Within PBEsol on HSE06 geometries, the complex formed by a Ga vacancy defect and Hf incorporated on the In sublattice in IGZO (P2/m, No. 10) (Ga and Zn ordered in rows, charge -1, spin 1/2, on the In site with 6 O at a mean 2.19 Å, about C1 symmetry, nucleus: Hf with 7 O at 1.97 to 2.41 Å, part of the defect, 4.5 Å from the atom with the most spin) (remark: the isotropic part lacks core polarization) is found to have an isotropic ¹⁷⁷Hf hyperfine coupling a of -0.76 MHz and an axial ¹⁷⁷Hf hyperfine coupling b (A∥ = a + 2b) of 0.10 MHz. Within DD-PBE0 on HSE06 geometries, the complex formed by interstitial F and a monovacancy in silicon (charge 0, spin 1/2, about Cs symmetry, nucleus: Si with 4 Si at 2.35 to 2.36 Å, 3.72 Å from the atom with the most spin) is found to have a net spin on the atom (in its Voronoi cell) of 0.040 electrons.